Simulation summary

CaBi2TeSe3 [P3m1, #156] / r²SCAN / enthalpy of formation: -0.93 eV atom⁻¹
Ta11Au2C9 [R3m] / r²SCAN / enthalpy of formation: -0.64 eV atom⁻¹
Bi2PdHfO6 [P2_1/c, #14] / r2SCAN+rVV10 / enthalpy of formation: -1.91 eV atom⁻¹
SrTaVO6 [P21/c] / r²SCAN / enthalpy of formation: -3.06 eV atom⁻¹
Cu2Mo2O5 [P-1, #2] / r²SCAN / enthalpy of formation: -1.53 eV atom⁻¹
PdTe6O13 [R-3] / HSE06+D3 / enthalpy of formation: -0.90 eV atom⁻¹
Ag2PtMoTe6 [P-31m] / r2SCAN+rVV10 / enthalpy of formation: -0.02 eV atom⁻¹
CrSnSeO4 [P1, #1] / r2SCAN+U+rVV10 / enthalpy of formation: -1.71 eV atom⁻¹